PtPdSi4 [R-3m, #166], (11-20) face, 8.2 Å thick layer by PBEsol => electronic density of states near the Fermi level (within about 0.2 eV) 0.228 states/eV per atom